Simulation summary

Within r2SCAN, orthorhombic Br4 Cs1 F4 K1 Rb2 (Amm2) is found to have an average bond length from K to its 5 closest atoms of 2.835 Å.